DFT results

Calculations on a F(i)-Au(Si) pair in Si (ground-state structure at each charge state q) with HSE06 hybrid DFT yield a lowest principal value of the elastic dipole (positive if it expands the crystal) (charge -1, Fermi level at the valence band top) of -0.1 eV, a middle principal value of the elastic dipole (positive if it expands the crystal) (charge -1, Fermi level at the valence band top) of 11.7 eV and a highest principal value of the elastic dipole (positive if it expands the crystal) (charge -1, Fermi level at the valence band top) of 17.6 eV.
With r2SCAN meta-GGA, we obtain for a N(O)-La(Hf) pair in ferroelectric orthorhombic HfO2 (ground-state structure at each charge state q) (remark: the supercell may bias an open shell's anisotropy; not checked against measurements) a lowest principal value of the elastic dipole (positive if it expands the crystal) (charge +1, Fermi level at the valence band top) of 17.0 eV, a middle principal value of the elastic dipole (positive if it expands the crystal) (charge +1, Fermi level at the valence band top) of 22.3 eV and a highest principal value of the elastic dipole (positive if it expands the crystal) (charge +1, Fermi level at the valence band top) of 25.8 eV.